TaMoS3Se (#156) (+1% biaxial strain parallel to (0001), zero out-of-plane strain) was studied in DFT-LDA, where its calculated band gap equals 0.00 eV.
Within DFT-LDA, Zr4HfS10 (Immm) is found to have a calculated band gap of 0.00 eV.
V3InO6 (#146) was studied in GGA-PBEsol, where its calculated band gap equals 0.00 eV.
Within GGA-PBEsol, Sn2GeSi (#25) (under biaxial strain of +3% in the (001) plane) is found to have a calculated band gap of 0.00 eV.